Calculated properties

product complex of the gas-phase reaction HfCpCl3 + Si(OSiH3)3 → HfCpCl2 + SiCl(OSiH3)3, doublet; second reactant: a molecular model of an E′ centre, which is a threefold Si with an unpaired electron; surface modeled: silica by r2SCAN-D4//ωB97X-D3(BJ) (remark: not checked against measurements; strong spin-orbit coupling is left out) → enthalpy at 298 K with respect to the infinitely separated reactants -38.2 kJ mol⁻¹
complex of IrF5 with CH3F produced in the gas-phase abstraction reaction between IrF6 and CH3, triplet by r2SCAN-D4//ωB97X-D3(BJ) (remark: not checked against measurements; strong spin-orbit coupling is left out) → enthalpy at 298 K with respect to the infinitely separated reactants -173.9 kJ mol⁻¹